Benchmark for TaS2 (P-3m1)

### Density
| source | value | notes |
|---|---|---|
| GGA-PBE | 6.11 g/cm³ | calculated |
| experiment | 7.1 g/cm³ | 1s, pycnometry |